DFT results

Within r²SCAN, ordered Sn0.375Si0.125Ge0.5 in No. 8 (at a pressure of 2 GPa) is found to have a density of electronic states g(E) within roughly 0.2 eV on either side of the Fermi level of 0.065 states/eV per atom.
Within r²SCAN, RuNi8 in No. 139 is found to have a magnetic moment of 0.86 Bohr magnetons per atom.
Nb6C2ON3 in Cm (+1.2% biaxial strain in the (001) plane) was studied in r2SCAN+SOC, where its atomic volume equals 11.9 Å^3/atom.
NiAgBi4 in No. 123 was studied in r2SCAN+rVV10, where its density of electronic states g(E) within roughly 0.2 eV on either side of the Fermi level equals 0.378 states/eV per atom.
Within PBE0-1/3+SOC, MgBe2SeS2 in No. 9 (+1.2% uniaxial deformation along [001]) is found to have a calculated minimum vertical band gap of 5.219 eV, an E_strained − E_unstrained of 0.839 meV per atom and a uniaxial stress (+ tensile, − compressive) of 1.270 GPa.
Al6As5Sb in No. 21 was studied in GFN1-xTB (tight binding), where its bulk modulus equals 68 GPa.
Within rSCAN, hcp Au (initial structure: hcp) (remark: doubtful) is found to have an energy relative to fcc of 2.83 meV per atom.
Within PBEsol, Co4S3OCl4 in No. 156 (remark: doubtful: it includes the strain energy of another functional's geometry) is found to have a formation enthalpy of -0.62 eV per atom.
Within SCAN, ordered InAs0.8Sb0.2 in No. 119 (remark: doubtful: it includes the strain energy of another functional's geometry) is found to have a formation enthalpy of -0.28 eV per atom.
Within r2SCAN+rVV10, TaTi2Ru in No. 123 is found to have an atomic volume of 15.9 Å^3/atom.
Within HSE06, SrSnPbTe3 in No. 44 (in the CaSnPbTe3 lattice) is found to have a calculated minimum vertical band gap of 1.366 eV.
Within LDA, In3PAs2 in No. 119 is found to have an atomic volume of 26.7 Å^3/atom.
ordered Zr0.75Ti0.25Si in No. 6 was studied in HSE06, where its calculated bandgap equals 0.00 eV.
Cs2NaAsCl6 in No. 225 was studied in MACE-MPA-0 (machine-learned potential), where its atomic volume equals 30.5 Å^3/atom.
Within PET-MAD-S 1.6 (machine-learned potential), CaZn4 in No. 139 (remark: doubtful: it relaxed to a cell whose proportions differ from the given one's by over 8%; without LO-TO splitting) is found to have a maximum zone-center phonon frequency (no LO-TO splitting) of 204 cm^-1.
Within r²SCAN, Ta2TiMo3 in P4/mmm is found to have a formation enthalpy of -0.13 eV per atom.
Within rev-vdW-DF2, ZrSnS4 in No. 10 is found to have a min. optical phonon freq. at Γ (imag. as negative) of 26.11 cm^-1.
Within PBEsol, YCuIn in No. 12 is found to have a bulk modulus of 82 GPa.
AuPd2Al4 in Cmmm was studied in r2SCAN+SOC, where its atomic volume equals 15.8 Å^3/atom.
SrCaRuH6 in No. 216 was studied in RS-DDH, where its calculated bandgap equals 4.47 eV.
Within r²SCAN, CaLa2In in No. 123 is found to have an in-plane ρλ product of 14.60 10⁻¹⁶ Ω m² and a ρλ figure of merit for c-axis transport of 29.93 10⁻¹⁶ Ω m².
Within r2SCAN+D3(BJ)-ATM, ZnMoO4 in No. 14 is found to have a calculated bandgap of 4.62 eV. In the lab, ZnMoO4 (wolframite, P2/c) shows a band gap of 3.22 eV.
Cs5CuO2Te in No. 123 (at a pressure of 1 GPa) was studied in r²SCAN (remark: without LO-TO splitting), where its maximum zone-center phonon frequency (no LO-TO splitting) equals 627 cm^-1.
Cs3K2AuSb2 in No. 166 was studied in PET-OMAD-S (machine-learned potential), where its atomic volume equals 39.4 Å^3/atom.
Zn2Sb2O7 in No. 12 was studied in r²SCAN, where its polycrystalline shear wave velocity equals 2.241 km s⁻¹ and its Debye temperature from elastic constants equals 309.8 K.
Al4SiC4 in No. 186 was studied in PBE0, where its min. optical phonon freq. at Γ (imag. as negative) equals 84.96 cm^-1.
Within r²SCAN, LaRu2Zn3 in No. 191 is found to have an atomic volume of 17.1 Å^3/atom.
Ca2RhLiN in No. 123 was studied in PBEsol (remark: without LO-TO splitting), where its maximum zone-center phonon frequency (no LO-TO splitting) equals 729 cm^-1.
TaIr in No. 65 was studied in MACE-MPA-0 (machine-learned potential) (remark: without LO-TO splitting), where its maximum zone-center phonon frequency (no LO-TO splitting) equals 166 cm^-1.
Ti2MoRu9 in No. 164 was studied in HSE06, where its min. optical phonon freq. at Γ (imag. as negative) equals 80.12 cm^-1.
Within PET-OMAD-S (machine-learned potential), InAlTe2 in I4/mcm is found to have a bulk modulus of 26 GPa.
Within SevenNet-0 (machine-learned potential), Ba2Ag5YSe5S in No. 8 is found to have a bulk modulus of 43 GPa.